PET-OMat-S (machine-learned potential) predicts that Ag substituting for Cd (Ag_Cd) in CdZnO2 in P3m1 (on 1 of 9 sublattice sites) has a substitution energy of 2.58 eV.
DFT (LDA) gives Sb substituting for Sn (Sb_Sn) in MoSnS4 in P-6m2 (on 1 of 4 sublattice sites) a substitution energy of 0.86 eV.